Simulation summary

r2SCAN predicts that an Arᵢ center in MgAl₂O₄ spinel (remark: the guest may have taken a host atom's site; this charge state isn't settled) has a r_min(Ar–Mg), charge state q = +3 of 2.49 Å.